DFT results

Compound; Symmetry; Case; Method; Remark; Result
Sc4Hf4C6Bi; P2/m; -; r2SCAN; -; "ρ 8.11 g/cm^3; energy relative to competing phases 5 meV atom⁻¹; atomization energy per atom 6.88 eV per atom; Fermi-level density of states 0.18 per eV per atom"
Mn3Pd6Pb; C2/m; -; r2SCAN; -; magnetic moment per atom 0.00 μ_B/atom
MgAgGe22O46; P-1; -; r2SCAN; the magnetic order is undecided; magnetic moment per atom 0.01 μ_B/atom
TaLi3O4; Pmn2_1; -; PBE0; -; formation energy from the elements -2.57 eV per atom
ArXe35; P-6m2; (0001) surface; r2SCAN+rVV10; -; surface energy γ 0.08 J m-2
MgLa2SiN4; P2_1/m; -; r2SCAN+rVV10; -; formation energy from the elements -1.50 eV per atom
Hf4ScTe4; I4/m; -; PBEsol; -; bulk modulus K 81 GPa
Os2TaZr; Fm-3m; (331) surface; r2SCAN; -; surface energy γ 2.25 J m-2